Simulation summary

crystal; symmetry; system; method; remark; result
Hf-substituted R3m InGaZnO4 (Zn-site fraction 6.25%, dopant density 7.7×10²⁰ cm⁻³); -; crystal with separate Ga and Zn layers, neutral dopants in a periodic supercell, undoped r2SCAN lattice parameters, without SOC; TASK on r2SCAN geometries; not checked against measurements; Fermi energy measured from the bottom of the conduction band 1.323 eV
perovskite SrTiO3; -; (111) film clamped to the lattice of SrRuO3, space group R3c, pseudocubic axes a ≤ b ≤ c; DFT (PBEsol); "the same calculation in r2SCAN+rVV10 missed its lab check; functionals disagree on whether it's polar; the cell is polar, so this may be a frozen ferroelectric's response; r2SCAN+rVV10 missed a lab check of how strain shifts anatase's soft mode; omits the quantum motion that keeps real SrTiO3 non-polar"; "wavenumber of the soft transverse optical phonon polarised along a 34 cm-1; wavenumber of the soft transverse optical phonon polarised along b 34 cm-1; soft-mode wavenumber along c 32 cm-1; relative contribution of the soft mode to the lattice dielectric constant along a 0.19; fractional soft-mode contribution to ε_ion along b 0.19; soft-mode fraction of the ionic dielectric constant along c 0.26"
gaseous YCl2(SH); -; name: dichloro(sulfanyl)yttrium; r2SCAN-D4//ωB97X-D3(BJ); not checked against measurements; "vertical IP 9.87 eV; adiabatic ionization potential 9.16 eV; vertical EA 1.37 eV; adiabatic electron affinity (EA_a) 1.47 eV; vertical detachment energy (VDE) of the anion 1.59 eV"
Ta; Im-3m; step along [1-11] on the (110) surface, unreconstructed, one layer high, from the vicinal (3 2 -1) surface with terraces 6.7 Å wide; DFT (PBEsol); such dipoles came out smaller than the few measured ones; step dipole moment per repeat unit (positive when it reduces the work function) 0.330 D
gas-phase dissociative ionization e⁻ + WOCl4(PMe3) → WOCl3(PMe3) + Cl⁺ + 2 e⁻; -; -; PBE0-D3(BJ)//ωB97X-D3(BJ); not checked against measurements; Eth (thermochemical, 0 K) 15.19 eV
Sb-doped, O-deficient tetragonal HfO2 (P42/nmc) with Sb on 18.8% of cation sites and compensating vacancies on 4.69% of O sites; -; zero external stress, random alloy modelled by one Hf26Sb6O61 SQS; r2SCAN+rVV10; the tetragonal cell is distorted, and is tetragonal only on average; "Q_Bader(Sb), mean 2.00 e; Q_Bader(Hf), mean 2.73 e; Q_Bader(O), mean -1.36 e"
[RuF(OH)5]2- in aqueous media; -; octahedrally coordinated, triplet spin state; B3LYP-D4/C-PCM with no outer waters; a species may have a lower form; "length of the O–H bond to the most positive H atom 0.970 Å; zero-point vibrational energy (ZPVE) 176.4 kJ/mol; coordination number of ruthenium 6"
Si36N22C28H54 model of a-SiCN:H at 39 at% H; -; reaction Si-N + NH3 → Si-NH2 + H-N of one molecule with one Si-N bond, one site chosen for a low TS energy: bond length 1.77 Å, Si under attack bound to 3 N and 1 C, departing N bound to 3 Si at 118° and 122° from the bond; rev-vdW-DF2 on r2SCAN+rVV10 geometries; "the same calculation in r2SCAN+rVV10 missed its lab check on reaction energies; the glass is a bond-switching model"; energy of reaction from the separated gas molecule and glass, negative when energetically favored -0.32 eV
the gas-phase reaction Be(OiPr)2 → Be(OiPr) + OiPr; -; -; a collision-limit estimate on ωB97M(2)//PBE0-D3(BJ); not checked against measurements; "common logarithm of an upper bound on the high-pressure-limit rate constant in s⁻¹ at 200 °C -37.2; common logarithm of an upper bound on the high-pressure-limit rate constant in s⁻¹ at 300 °C -27.3; common logarithm of an upper bound on the high-pressure-limit rate constant in s⁻¹ at 400 °C -20.3"
bare Rh(111) slab; -; "surface Rh atom (bonded to 9 Rh, and to 2 Si of the adsorbate; 0.2 Å above the adsorbate-free surface's top heavy atom) beside reacted Si2H6 (split into H2Si2 (on Rh) and 4 × H (on Rh)), adsorption density 1.01 nm⁻²"; r2SCAN ΔSCF on r2SCAN+rVV10 geometries; "its lab check passed, but had no case like this; other products may be lower"; "Rh 3d5/2 BE (vs. EF, one-point calibration to experiment) 307.31 eV; Rh 3d5/2 chemical shift referenced to the substrate's own Rh 3d5/2 line 0.09 eV; initial-state contribution to the substrate-referenced rhodium 3d5/2 binding-energy shift -0.26 eV; Rh 3d5/2 core-level shift from the substrate line (final-state part only) 0.35 eV"
*CH3C(O)2CHC(CH2)O → *CH3C(O)2CHC(CH)O + *H over Mo(110); -; -; harmonic transition-state theory on rev-vdW-DF2; this method missed its lab check on barriers; "log10(k1/s⁻¹), forward step, T = 200 °C 6.8; log10(k1/s⁻¹), forward step, T = 300 °C 7.9; log10(k1/s⁻¹), forward step, T = 400 °C 8.7; log10 of the reverse rate constant in s⁻¹ at 300 °C, per site at unit coverages 4.3"
SiGe (F-43m) with Ga on 6.25% of the Si sites (1.5×10²¹ cm⁻³); -; ordered alloy, periodic array of neutral dopants, at the undoped r2SCAN lattice, no spin-orbit coupling; HSE06 on r2SCAN geometries; not checked against measurements; "band velocity at EF normalised to the undoped value after correction for band folding by the dopant array 1.02; Fermi-surface spectral weight of the unfolded band 83 %; Ga contribution to the band at the Fermi level 7.4 %; wavefunction weight of the undoped band on the replaced atom at kF 2.5 %"